Computed values

Sr₂OI₂ in Ibam (biaxially strained by +1% in the (100) plane) was studied in SCAN+rVV10, where its energy difference ΔE with respect to the unstrained lattice equals 0.837 meV per atom and its mean in-plane stress (negative in compression) equals 0.440 GPa. Within PET-MAD-S 1.6 (machine-learned potential), B8 magnesium telluride ((0001) biaxial strain, ε_∥ = +1.5%, ε_⊥ = 0) is found to have an energy difference ΔE with respect to the unstrained lattice of 4.402 meV per atom and a mean in-plane stress (negative in compression) of 1.741 GPa. LiZrPtIn in F-43m (biaxially strained by +2% in the (001) plane) was studied in r2SCAN meta-GGA, where its energy difference ΔE with respect to the unstrained lattice equals 7.067 meV per atom and its mean in-plane stress (negative in compression) equals 3.417 GPa. Within SevenNet-l3i5 (machine-learned potential), Pb₂CdS₂Se in Cm (biaxially strained by +2% in the (001) plane) is found to have an energy difference ΔE with respect to the unstrained lattice of 3.847 meV per atom and a mean in-plane stress (negative in compression) of 1.096 GPa. Within rVV10, gallium(II) sulfide in R-3m (+1.5% shear deformation between [11-20] and [0001]) is found to have an energy difference ΔE with respect to the unstrained lattice of 0.152 meV per atom and a shear stress τ of 0.144 GPa. 1T-hafnium disulphide in P-3m1 (biaxially strained by +1.5% in the (0001) plane) was studied in DFT-LDA, where its energy difference ΔE with respect to the unstrained lattice equals 5.186 meV per atom and its mean in-plane stress (negative in compression) equals 2.629 GPa. Within PET-OMat-S (machine-learned potential), WAlO₄ in Cmmm (-3% axial strain in the [001] direction) (remark: doubtful: it relaxed to a cell whose proportions differ from the given one's by over 8%) is found to have an energy difference ΔE with respect to the unstrained lattice of 5.618 meV per atom and an applied uniaxial stress (σ > 0 for tension) of -5.526 GPa. bismuthinite (Bi2S3) in Pnma (-0.75% biaxial strain in the (100) plane) was studied in r2SCAN+D3(BJ), where its energy difference ΔE with respect to the unstrained lattice equals 0.814 meV per atom and its mean in-plane stress (negative in compression) equals -0.693 GPa. Within PET-OMat-S (machine-learned potential), ordered Sc₀.₅Al₀.₅N in I4₁/amd ((110) biaxial strain, ε_∥ = -4.5%, ε_⊥ = 0) is found to have an energy difference ΔE with respect to the unstrained lattice of 81.45 meV per atom and a mean in-plane stress (negative in compression) of -31.64 GPa. hexagonal diamond Si in P63/mmc (+1% uniaxial strain along [0001]) was studied in WC, where its energy difference ΔE with respect to the unstrained lattice equals 1.226 meV per atom and its applied uniaxial stress (σ > 0 for tension) equals 1.934 GPa. Within vdW-DF3-opt1, hexagonal zinc telluride in P6₃mc (+5.4% shear deformation between [1-100] and [11-20]) is found to have an energy difference ΔE with respect to the unstrained lattice of 5.832 meV per atom and a shear stress τ of 1.221 GPa. ordered Hg₀.₅Mg₀.₅Se in Pmc2₁ ((001) biaxial strain, ε_∥ = +3.6%, ε_⊥ = 0) was studied in MS2, where its energy difference ΔE with respect to the unstrained lattice equals 22.93 meV per atom and its mean in-plane stress (negative in compression) equals 3.473 GPa.